Calculated properties

DFT (PBEsol) gives (Zn, Ge)-codoped w-AlN with Zn on 25% and Ge on 25% of cation sites (zero stress, single Al24Zn12Ge12N48 SQS, monodomain state) (remark: the same calculation in r2SCAN+rVV10 missed its lab check) a d33 of 3.8 pm/V, a d31 of -1.8 pm/V, a d15 of -3.7 pm/V and a substrate-clamped piezoelectric response d33,f along c of 2.74 pm/V.